When NaNbO2 in P63/mmc is calculated with r²SCAN, the highest phonon frequency is 704 cm-1, the highest longitudinal phonon frequency at gamma is 704 cm-1, the mean phonon frequency is 365 cm-1, the Debye temperature of the mean phonon frequency is 700 K, the widest phonon gap is 63 cm-1 and the zero point energy is 67.8 meV/atom.

When K2(HF)4(HF2)F in P21/c is calculated with r²SCAN, the highest phonon frequency is 3191 cm-1, the highest longitudinal phonon frequency at gamma is 3191 cm-1, the mean phonon frequency is 666 cm-1, the Debye temperature of the mean phonon frequency is 1279 K, the widest phonon gap is 524 cm-1 and the zero point energy is 124.0 meV/atom.

We ran r²SCAN+U on BaCo2V2O8 in I41/acd and found that its mean on site force constant (Ba) is 95 N/m, its mean on site force constant (Co) is 159 N/m, its mean on site force constant (V) is 768 N/m and its mean on site force constant (O) is 226 N/m.

When KEuSiS4 in P21 is calculated with r²SCAN, the mean phonon frequency (K) is 89 cm-1, the mean phonon frequency (Eu) is 95 cm-1, the mean phonon frequency (Si) is 382 cm-1 and the mean phonon frequency (S) is 226 cm-1.

When Sc3GaC in Pm-3m is calculated with r²SCAN+SOC (remark: The undoped crystal's own electrons and holes change the coefficient by 10 μV/K or more up to 10²⁰ per cm³ at 300 K, up to 10²⁰ at 600 K and up to 10²¹ at 900 K, and the second set's often at heavier doping and lower temperature too. Those values, of which some even have their sign reversed, hang on the overlap, and on giving electrons and holes the same relaxation time. r2SCAN can close a real gap. HSE06 gives these bands no gap), the undoped Seebeck coefficient with scattering by density of states (300 K) is 21 μV/K, the undoped Seebeck coefficient with scattering by density of states (600 K) is 11 μV/K and the undoped Seebeck coefficient with scattering by density of states (900 K) is -3 μV/K.

When K4BeAs2 in R-3m is calculated with r²SCAN+SOC (remark: The undoped crystal's own electrons and holes change the coefficient by 10 μV/K or more up to 10¹⁸ per cm³ at 900 K, and the second set's often at heavier doping and lower temperature too. Those values hang on the gap, and on giving electrons and holes the same relaxation time. r2SCAN usually makes a gap too narrow. HSE06 gives these bands a gap of 1.55 eV; The holes are so heavy that they may hop rather than move in bands, which the calculation assumes), the undoped Seebeck coefficient (a, 900 K) is -648 μV/K and the undoped Seebeck coefficient (c, 900 K) is -735 μV/K.

We ran r²SCAN+U on ScSnMoO6 in P42nm and found that its formation energy is -2.51 eV per atom.

We ran r²SCAN on Rb2NaAl3F12 in P21/m and found that its mean phonon frequency (Rb) is 72 cm-1, its mean phonon frequency (Na) is 205 cm-1, its mean phonon frequency (Al) is 464 cm-1 and its mean phonon frequency (F) is 327 cm-1.

When KGd2CuS4 in Cmcm is calculated with r²SCAN, the mean on site force constant (K) is 34 N/m, the mean on site force constant (Gd) is 132 N/m, the mean on site force constant (Cu) is 62 N/m and the mean on site force constant (S) is 108 N/m.

We ran r²SCAN+SOC on holes in La3WN5 in I4/mcm (remark: The undoped crystal's own electrons and holes change the coefficient by 10 μV/K or more up to 10¹⁸ per cm³ at 900 K, and the second set's often at heavier doping and lower temperature too. Those values hang on the gap, and on giving electrons and holes the same relaxation time. r2SCAN usually makes a gap too narrow. HSE06 gives these bands a gap of 1.57 eV) and found that its Seebeck coefficient at 600 K (doping 1e+18 per cm³) is 743 μV/K, its Seebeck coefficient at 600 K (doping 1e+19 per cm³) is 545 μV/K, its Seebeck coefficient at 600 K (doping 1e+20 per cm³) is 348 μV/K and its Seebeck coefficient at 600 K (doping 1e+21 per cm³) is 159 μV/K.

We ran r²SCAN+rVV10 on NbF4 in I4/mmm (at 300 K) and found that its lattice thermal conductivity within one 100 nm grain (a) is 5.2 W/(m K), its lattice thermal conductivity within one 100 nm grain (b) is 5.2 W/(m K) and its lattice thermal conductivity within one 100 nm grain (c) is 1.6 W/(m K).

When Sr2MnMoO6 in P21/c is calculated with r²SCAN+U, the net magnetic moment is 0.00 μB per atom.